First-principles data

compound, system, method, remark, ground-state q_Bader(Al) [e], "Bader charge on Al in the core-hole state, including the charge of the hole [e]"
clean α-Al2O3(0001), "surface Al atom (bonded to 3 O, and to O of the adsorbate; 0.4 Å above the adsorbate-free surface's top heavy atom) beside reacted HCOOH (split into CHO2 (on Al) and H (on O)), coverage 0.73 per nm²", r2SCAN on r2SCAN+rVV10 geometries, other products may be lower, 2.49, 2.99